First-principles data

Y₃RhAl₃Ge₂ [P6̄2m] was studied in DFT-PBEsol, where its density of states within about 0.2 eV of the Fermi energy equals 0.282 states/eV per atom, its polycrystalline shear modulus in the Voigt-Reuss-Hill approximation equals 73.92 GPa, its E_VRH equals 178.5 GPa, its elastic stiffness coefficient c11 equals 175.7 GPa, its elastic stiffness coefficient c12 equals 52.00 GPa and its elastic stiffness coefficient c13 equals 67.06 GPa.

Within DFT (r2SCAN), TlPF₆ [R3̄] is found to have an enthalpy of formation of -2.7 eV/atom.

Within DFT-PBEsol, SrZrSi2O7 [Cmcm] is found to have an enthalpy of formation of -3.1 eV/atom.

ordered CuSn₀.₅Ge₀.₅O₃ [Pmm2] was studied in PBEsol+SOC (remark: not the ground state; doubtful: it includes the strain energy of another functional's geometry), where its energy of mixing ΔE_mix (reference states: CuGeO₃ and CuSnO₃, both in space group Pmma) equals 42.29 meV/atom.

Within r2SCAN+D3(BJ)-ATM, Li₂ZnGeS₄ [I4̄2m] is found to have a computed minimum direct energy gap of 2.663 eV. Experiment gives Li2ZnGeS4 (β, monoclinic, Pc) a band gap of 3.49 eV.

ordered Sn₀.₅Ge₀.₅O₂ [Pmmm] was studied in DFT (LDA), where its volume per atom equals 10 Å3/atom.

Rb₄Br₂IClF₄ [Amm2] was studied in DFT-PBEsol, where its static dielectric constant κ equals 9.

ZrPdCu₄ [F4̄3m] was studied in DFT-PBEsol (remark: without LO-TO splitting), where its maximum zone-center phonon frequency (no LO-TO splitting) equals 352 1/cm.

MgZrIrTl [F-43m] was studied in SCAN, where its electron band mass equals 1.09 m_e.

Ba₂ZnSi [Amm2] was studied in vdW-DF2, where its computed band gap E_g equals 0.0 eV.

LaAlTa₂O₈ [P2/m] was studied in MACE-MPA-0 (machine-learned potential), where its polycrystalline shear modulus in the Voigt-Reuss-Hill approximation equals 73.21 GPa, its E_VRH equals 192.1 GPa, its Poisson's ratio (Voigt–Reuss–Hill average) equals 0.312, its v_L (polycrystal) equals 6.084 km s⁻¹, its transverse sound velocity v_t of the polycrystalline aggregate equals 3.180 km s⁻¹ and its θ_D^el equals 455.9 K.

Within DFT-PBEsol, AlB₃N₄ [P4̄3m] (at 16 GPa) (remark: without LO-TO splitting) is found to have a maximum zone-center phonon frequency (no LO-TO splitting) of 1070 1/cm.